reaction Mo(N(CH3)2)4(g) + 8 O2(g) → Mo(s) + 8 CO2(g) + 12 H2(g) + 2 N2(g) by ωB97M-V with measured sublimation enthalpies (remark: this method missed its lab check) -> heat of reaction at 298 K (ΔH) -32.72 eV
isolated Mo adatom on Ru(0001) covered with 0.25 ML of Cl by r2SCAN+rVV10 (remark: not checked against measurements; the search for paths was incomplete; it has partly or wholly broken a bond of the surface; probably depends on the cell's size; the slab's magnetism may be an artefact; the added element's arrangement is assumed) -> adatom migration barrier for hopping in the most favorable direction 1.154 eV
(101)-oriented alpha-cristobalite SiO₂ with 4.9 surface NH₂ sites per nm², band of the rock of CH2 bonded to C and N (mixed with the rock of CH3 bonded to C; the lower in wavenumber of 2 such; one mode per cell) at the reacting site after the step N-H* + Hf(NEtMe)4 → N-Hf(NEtMe)3* + HNEtMe, in-plane cell area of 1.6 nm² by r2SCAN+rVV10 (remark: such values missed their lab check in r2SCAN+rVV10; one of several forms of this termination; the product may have lower forms) -> harmonic normal-mode frequency 808 1/cm, harmonic frequency with H replaced by D 592 1/cm
reaction Co(iPr-amd)2* → Co(CH3CH(CH3)NC(CH2)NCH(CH3)CH3)(iPr-amd)* + H* on Si-terminated CoSi2(111), iPr-amd: N,N'-diisopropylacetamidinate by rev-vdW-DF2 -> d_TS(C-H), breaking bond 1.60 Å, transition-state imaginary-mode wavenumber with immobile slab atoms, sign dropped 855 1/cm, q_ads(TS), net Bader charge -1.14 e, ΔE_ZPE‡ for the forward reaction -0.21 eV
a-InGaO (In:Ga = 1:1), O atom (bonded to 2 In and 1 Ga at 1.81 to 2.14 Å), quenched structure 2, no defects by HSE06 on r2SCAN geometries (remark: such values missed their lab check; a learned potential made the glass) -> NQCC C_Q for ¹⁷O 5.41 MHz
initially bare anatase TiO2(101), after replacing 1.7 O per nm² by 2 Cl each, reaction O(surface) + Cl2(g) → 2 Cl(surface) + 1/2 O2(g), 1.16 nm² cell by RPBE//r2SCAN+rVV10 (remark: not checked against measurements) -> mean ΔE_rxn from zero up to this coverage 0.19 eV
clean W(110) surface, reaction AlMe2(OiPr) → AlMe(OiPr)* + Me* (AlMe2(OiPr) = isopropoxodimethylaluminium) at a full inhibitor layer of butanethiol (bound by BuSH → C4H9* + S* + ½ H2; 2.7 per nm²), 1.48 nm² surface unit cell, gas-phase pressure of 10 Pa by transition-state theory on r2SCAN+rVV10 (remark: not checked against measurements; from a constrained structure, not a true saddle; the inhibitors move aside, over an unknown barrier; the product can fall back, so it assumes a further step that takes 1 s; the top may be a constrained point on the way into the layer; with estimated vibrations) -> log10 of the net rate per site in s⁻¹ at 150 °C, ignoring competing reactions -4.6, log10 of the net rate per site in s⁻¹ at 250 °C, ignoring competing reactions -6.7, log10 of the net rate per site in s⁻¹ at 350 °C, ignoring competing reactions -8.2
CsCl-type ScPd by LAK (remark: not checked against measurements) -> ρ₀λ product (constant mean free path approximation) 7.84 ×10⁻¹⁶ Ω m²
gas-phase reaction Ta(SiMe3)Cl4 → TaCl4 + SiMe3 by a collision-limit estimate on ωB97M-V//PBE0-D3(BJ) (remark: not checked against measurements) -> log10 of an upper bound on the high-pressure rate constant in s⁻¹ at 200 °C -2.6, log10 of an upper bound on the high-pressure rate constant in s⁻¹ at 300 °C 1.2, log10 of an upper bound on the high-pressure rate constant in s⁻¹ at 400 °C 3.8
bare TiN(100), reaction Mo(NMe2)4 → C8H23MoN4* + H* (by C-H scission, on the surface's metal atoms; Mo(NMe2)4 = tetrakis(dimethylamido)molybdenum), 1.16 nm² cell, gas at 10 Pa by transition-state theory on rev-vdW-DF2//r2SCAN+rVV10 (remark: this method missed its lab check on sticking probabilities; crowded by its periodic images; the path was followed in a higher electronic state) -> log10 of the first-order rate constant for reaction of the adsorbed species, in s⁻¹, at 250 °C 12.0, log10 of the reactive sticking coefficient at 250 °C 0.0
H loss from Ta(NH)I₄* to give TaNI₄* and H* on the N-terminated (10-11) facet of epsilon-TaN by r2SCAN+rVV10//rev-vdW-DF2 (remark: this method puts whole depositions too far uphill) -> reaction energy E_rxn, non-interacting separate adsorbates -0.92 eV
Cu (space group Fm-3m), Ag-O pair (Ag on Cu's site and interstitial O), 108-site supercell, 4.03 Å apart, sharing 1 host neighbour, O beside 6 Cu by PBEsol on rescaled r2SCAN geometries (remark: not checked against measurements) -> binding energy of the complex (positive if association is favoured) 0.004 eV